Simulation summary

## the reaction N2H4* → 2 NH2* on Ru(10-15) precovered with 1.2 chd per nm², 1.69 nm² cell, chd: 1,3-cyclohexadiene
harmonic transition-state theory on r2SCAN+rVV10//rev-vdW-DF2 results
remark: the same calculation in rev-vdW-DF2 missed its lab check on clean surfaces' barriers; any barrier to entering the layer is left out
log10 of the reactive sticking probability at 300 °C, assuming no blocking by the layer: 0.0

## reaction Rh(EtCp)(cod)* → Rh(EtCp)* + cod* on Rh(111) precovered with 7.6 O per nm², 1.57 nm² cell, cod: 1,5-cyclooctadiene
harmonic transition-state theory on r2SCAN+rVV10//rev-vdW-DF2 results
remark: the same calculation in rev-vdW-DF2 missed its lab check on clean surfaces' barriers; the layer has a lower arrangement that the search missed; the search may have missed a lower arrangement of the layer; the path may rise further; only an estimate, as no saddle converged; the slab's lower magnetic state isn't used; may be too fast, as any rise to the separated fragments isn't counted
log10 of the reactive sticking probability at 300 °C, assuming no blocking by the layer: -2.6

## the reaction HI* → H* + I* on Mo(110) precovered with 1.1 PhMe per nm², 1.75 nm² cell
harmonic transition-state theory on rev-vdW-DF2 results
remark: this method missed its lab check on clean surfaces' barriers; any barrier to entering the layer is left out
log10 of the reactive sticking probability at 300 °C, assuming no blocking by the layer: 0.0